substitutional P on the Al site at the Σ3 (112)[1-10] symmetric tilt grain boundary of CsCl-type RuAl, lowest-energy site, one solute atom per 0.87 nm² | DFT (r2SCAN) (remark: the host has moments that may be an artifact) | shortest P-Ru distance from the solute 2.37 Å | shortest P-Al distance from the solute 2.77 Å | Bader charge of the P solute -0.39 e | Voronoi volume of the P solute 12.7 Å³